Calculated properties

We ran LAK on r2SCAN geometries on Hf-doped rutile GeO₂ (P42/mnm) with 6.25% of the Ge sites substituted (2.2×10²¹ cm⁻³) (without spin-orbit coupling, periodic arrangement of neutral dopant atoms, undoped bulk r2SCAN cell dimensions) (remark: not checked against measurements) and found that its average position of the lowest Hf d state in the conduction band above E_VBM is 5.18 eV, its onset of the lowest Hf d-derived states in the conduction band above the valence band maximum is 4.96 eV, its upper edge of the lowest Hf d resonance inside the conduction band, referenced to the VBM is 5.33 eV, its filling of the lowest Hf d level in the conduction band is 0.0 % and its Hf character of the lowest Hf d-derived conduction-band level is 54 %.